First-principles data

gas-phase dissociative electron attachment e⁻ + MoCl4(thf)2 → MoCl4(thf)⁻ + THF, thf: tetrahydrofuran | r²SCAN-D4//ωB97X-D3(BJ) (remark: not checked against measurements) | thermochemical threshold at 0 K: -1.65 eV
hydroxylated monoclinic HfO2(-111) with 2.3 terminal and 2.3 bridging OH/nm², reaction O-H* + Fe(iPr-amd)2 → O-Fe(iPr-amd)* + HiPr-amd (first ligand exchange; iPr-amd = N,N'-diisopropylacetamidinato), 1.31 nm² simulation cell | rev-vdW-DF2//r²SCAN+rVV10 (remark: r2SCAN+rVV10 missed its lab check on barriers) | overall energy barrier including desorption (largest rise from any state to a later one): 0.89 eV
gaseous Rh(CH3C(O)O)(CO)4 | ωB97X-D3(BJ) | electric dipole moment: 2.75 D
bilayer of α-In2Se3-type In2Te3 (fourfold side down) on α-In2Se3-type In2Te3 (fourfold side up) in AcBbA CbBaC stacking, stacking listed bottom to top, anions in uppercase | rev-vdW-DF2 (remark: not checked against measurements; rough, as the fitted sliding curve is poor) | interlayer shear mode (SM) frequency for rigid layers: 12.7 cm⁻¹
C6H6⁺ + Cr(CO)2 + 2e⁻ fragmentation channel of gas-phase Cr(C6H6)(CO)2 under electron impact | PBE0-D3(BJ)//ωB97X-D3(BJ) (remark: not checked against measurements; a ground state's spin is unsure) | thermochemical threshold at 0 K: 11.01 eV
amorphous In-Ga-O with In:Ga = 3:1, O atom (neighbours Ga at 1.91 Å (which has 4 O), In at 2.21 Å (6 O), In at 2.21 Å (5 O), In at 2.25 Å (5 O)), defect-free, melt-quenched sample 8, broadened by 1 eV, energy scale aligned to the experimental peak of ZnO | r²SCAN with half a core hole (remark: such values missed their lab check; a learned potential made the glass) | O K-edge absorption onset at a cross section of 0.25 Mb: 531.75 eV | O K-edge XAS centroid (528–548 eV): 538.70 eV | O K-edge NEXAFS peak position (1st of 2): 534.6 eV | O K-edge photoabsorption peak location (no. 2 of 2): 538.6 eV
the third transition state in the aqueous cleavage of the Si-Ge bond of Si(OH)3-Ge(GeH3)3 (a cluster model of SiGe) by HF2⁻, 3 further explicit waters, etchant at 1 mol/L, associative path; at this point: 3 H transfers | B3LYP-D4/C-PCM | internuclear distance of the scissile Si–Ge bond to the leaving group: 4.033 Å | magnitude of the imaginary frequency ν‡: 1352 cm⁻¹
Ni(tmeda)Cl2 adsorbed on Ni/Si-terminated NiSi(111) precovered with 2.6 N(CH3)2 per nm², 1.54 nm² cell, tmeda: tetramethylethylenediamine | optB88-vdW//rev-vdW-DF2 (remark: the same calculation in rev-vdW-DF2 missed its lab check on clean surfaces; an adsorbed state may be short-lived; it may split as it lands; it binds differently on the clean surface) | adsorption energy difference from the bare surface (positive if weaker): 1.24 eV